crystal	symmetry	case	theory	remark	result
clean Si(001)-(2×1) surface	-	band of the scissor of AsH2 bonded to Ge (one mode per cell) at the reacting site after the step AsH3(g) → AsH2* + H* (at neighbouring atoms of two dimers in one row (bare Ge and bare Ge)), simulation cell of 2.4 nm²	r²SCAN+rVV10	not checked against measurements; the product may have lower forms	IR intensity per cell with the field normal to the surface 0.2 km/mol
zinc-blende GaAs	F-43m	interstitial Ta, net spin 3 μB at charge +2 and 2 μB at charge +1	r²SCAN + one-dimensional multiphonon theory with HSE06 coupling	other routes probably dominate; such values missed their lab check badly, and real capture can be far faster	hole capture cross-section σ_p at 300 K via direct multiphonon emission, defect charge q = +1 before capture 1.6e-21 cm²
Al(111) (clean surface)	-	ordered monolayer of the thiol C11H24S (R-SH → RS* + ½ H2, R = undecyl), molecules packed at 3.63 per nm², 1 to a cell	optB88-vdW on rev-vdW-DF2 geometries	this kind of calculation missed its lab check; such changes were mostly too negative; noisy by about 0.05 eV; a thicker slab binds a little more weakly	work function shift relative to the uncoated surface -0.78 eV
baddeleyite-type HfO2	-	nearest-neighbor C_O–La_Hf pair, O site with 4 Hf ligands, mean bond length 2.20 Å, net spin moment 1 μB when the charge is -2 and 0 μB when it is -3, metastable geometry at charge -3	HSE	the pair isn't bound at some charges; such values missed their lab check	PL FWHM (0 K, electron capture, initial charge -2) 0.47 eV
polar orthorhombic (Pca21) Hf0.5Zr0.5O2 with Se on 3.12% of the anion sites	-	stress-free, one quasi-random Hf16Zr16O62Se2 cell, uniform polarization reversal with the polar and spacer layers swapping roles	r²SCAN	not checked against measurements	ferroelectric switching energy barrier 74.9 meV per formula unit; end-point energy difference of the switching path (final minus initial) at fixed dopant arrangement 43.0 meV per formula unit; spontaneous polarisation along c, taken as half the switched charge 55.6 μC/cm²
amorphous SiO2 with 4.1 × 10¹⁴ F atoms/cm²	-	etch step (*O)3SiF + FNO(g) → (*O)2SiF2 + *ONO (FNO breaking the Si-O back bond), 1.45 nm² slab cell, reaction at the Si with starting bonds of 1.56 Å to F and 1.61, 1.62 and 1.64 Å to O, of which the 1.64 Å one is cleaved	r²SCAN+rVV10	one patch of a glass that a learned potential made; one site of one small amorphous model; the surface is metastable, as it has a lower form; charges from the smooth valence density	summed Bader partial charge of the atoms supplied by the gas (transition state) -0.28 e; Bader charge summed over all atoms from the incoming gas in the adsorbed-product configuration -0.58 e
hydroxylated (0001) slab of wurtzite ZnO (bridging OH: 5.6 nm⁻²)	-	surface Zn atom (bonded to 3 O, and to I of the adsorbate; 1.2 Å below the adsorbate-free surface's top heavy atom; one of 2 alike) beside reacted SiH2I2 (split into SiH2 (on O) and 2 × I (on Zn)), θ = 0.92 nm⁻²	r²SCAN ΔSCF on r²SCAN+rVV10 geometries	its lab check passed, but had no case like this; the slab has an unscreened polarization field; the slab's own field lowers the top's lines by roughly 0.2 eV against the substrate's; other products may be lower	Zn 2p3/2 relative binding energy (substrate line set to zero) 0.33 eV; initial-state contribution to the substrate-referenced zinc 2p3/2 binding-energy shift 0.45 eV
β-Ga2O3	-	nearest-neighbor Li_Ga–Sn_Ga pair, charge 0, spin 1/2, on the Ga site with 6 O at a mean 2.00 Å and the Ga site with 6 O at a mean 2.00 Å, about C1 symmetry, nucleus: O with 2 Ga at 1.90 to 2.05 Å and 1 Li at 2.15 Å, with the most spin	DD-PBE0 on HSE06 geometries	-	¹⁷O A_iso -51.9 MHz; uniaxial hyperfine constant b of the oxygen-17 nucleus (A∥ = a + 2b) -133 MHz; ¹⁷O quadrupole coupling constant -14.6 MHz; integrated spin magnetization in the atom's Voronoi volume 0.904 electrons